InAlB2P4 in Pmm2 was studied in PET-OMat-S (machine-learned potential), where its lowest optical phonon at the zone centre (negative if imaginary) equals 87.32 cm⁻¹.

Within DFT (PBEsol), TaRu3 in P6_3/mmc, hexagonal is found to have a volume of 14.3 Å³ per atom.

B19 NbPt was studied in DFT (r2SCAN), where its volume equals 16.2 Å³ per atom.

Ga6P3As2Sb in P-4m2, tetragonal was studied in DFT (r2SCAN), where its lowest optical phonon at the zone centre (negative if imaginary) equals 52.46 cm⁻¹, its mean lattice thermal conductivity at 300 K equals 27.73 W/(m K), its lattice thermal conductivity across the c axis at 300 K equals 32.18 W/(m K) and its mean lattice thermal conductivity at 300 K with a single isotope of each element equals 28.41 W/(m K).

Mg5HgO6 in P2/m, monoclinic was studied in PET-OMat-S (machine-learned potential) (remark: without LO-TO splitting), where its highest zone-center phonon equals 593 cm⁻¹.

Within hybrid DFT (HSE06), SnGe3SeTe3 in Pm, monoclinic (-1.5% biaxial (001) strain at constant perpendicular cell length) is found to have a computed smallest direct gap of 0.765 eV.

Within DFT (PBEsol), Pb3SSeTe in P3m1, trigonal is found to have a hole mass (harmonic mean over directions) of 0.524 m_e.

Within evGW0@r2SCAN, RbBaSrO6Br in R3m, rhombohedral is found to have a computed smallest direct gap of 3.836 eV.

Within hybrid DFT (HSE06), Mn3CdN in Pm-3m, cubic (remark: not the ground state) is found to have a bulk modulus of 97 GPa.

Within MACE-MPA-0 (machine-learned potential), PtNiCuAl3 in Amm2, orthorhombic is found to have a lowest optical phonon at the zone centre (negative if imaginary) of 92.32 cm⁻¹.

Within DFT (PBEsol), scandium niobate in C2/m, monoclinic is found to have a static dielectric constant of 22.0.

MgCd4SeTe4 in R3m, rhombohedral was studied in DFT (PBEsol), where its formation energy equals -0.50 eV per atom.